Ni2AuIn [#123], neutral indium on the gold site, 32-atom cell / WC (remark: doubtful: the average over energy may be far from the value at the Fermi level itself, and can even change the other way) / density of states within about 0.4 eV of the Fermi level 0.469 states/eV per atom
Cd5BeS3Te3 [#8] / AK13 / median energy of the optical transitions 5.802 eV
BaZrAs2O8 [#147] / HSE12 / calculated widest gap near the Fermi level 6.508 eV / calculated gap between filled and empty levels 6.508 eV
(100)-oriented Sr2MnO3Cl surface [#129], 3.9 Å film / r²SCAN+rVV10 / ionization energy 4.18 eV
ordered Sn0.5Ge0.5Sb2Te4 [#6], two-dimensional crystal, 1 layer / PBEsol+D3 (remark: doubtful) / electron affinity 5.00 eV
Mn3Fe, (0001)-cut slab, about 12 Å thick ({0001} on the underlying hexagonal axes), with Ni for the outermost Fe / r2SCAN meta-GGA / density of states within about 0.2 eV of the Fermi level 1.258 states/eV per atom
MnPt3Cu [Cmcm] / SevenNet-l3i5 (machine-learned potential) (remark: not the ground state) / shear modulus (Hill average) 77.62 GPa / Young's modulus (Hill average) 207.8 GPa / Poisson's ratio (Hill average) 0.339 / longitudinal speed of sound in a polycrystal 4.382 km/s / transverse speed of sound in a polycrystal 2.164 km/s / elastic Debye temperature 299.4 K
(100)-oriented IrCo7Ni2 surface [#12], 12.5 Å film / HISS / magnetic moment 1.72 μB per atom
(101)-oriented dicopper oxide surface [#96], 3.5 Å film / r2SCAN meta-GGA / mean distance to the nearest neighbour 1.843 Å / distance between the film's outermost nuclei 2.892 Å / shortest distance between two atoms 1.808 Å
bismuth selenide bromide [#186], two-dimensional crystal, 2 layers / r²SCAN-L / calculated band gap 1.49 eV; vs expt.: bulk BiSeBr (Pnma): optical gap 1.54 eV (light polarised E perpendicular to c)
rock-salt strontium monoxide, rhodium on the strontium site, 1 in 27 / r²SCAN+D3(BJ)-ATM (remark: doubtful: a missing or small moment may come from starting with too little spin, or none) / net spin moment of the cell 1 μB / largest spin moment on one atom 0.931 μB
(001)-oriented SrMgGe3 surface [#63], 8.1 Å film / HSE06 hybrid DFT (remark: doubtful: it includes the strain energy of another functional's geometry) / surface energy 0.62 J/m²